Computed values

[HSE06] one N atom replacing one O atom in amorphous Ga-Zn oxide (Ga:Zn atomic ratio 2:1), at an O site originally bonded to Ga at 1.85 Å, Ga at 1.92 Å, Zn at 2.20 Å, Zn at 2.24 Å (remark: a learned potential made the glass; not checked against measurements, and a related check on crystals missed; the RPA puts such levels lower in energy; one site in one model; may include the glass's own relaxation): (-/+) level's depth below the conduction band minimum = 1.47 eV
[HSE06 (relaxed in HSE06)] substitutional F at the O site in amorphous InGaZnO4, at an O site originally bonded to Zn at 1.97 Å, Ga at 2.01 Å, In at 2.11 Å, In at 2.54 Å (remark: a learned potential made the glass; not checked against measurements; one site in one model; includes a lasting rearrangement of the glass; a lower form of another sort isn't counted): (-/+) level's depth below the conduction band minimum = -0.76 eV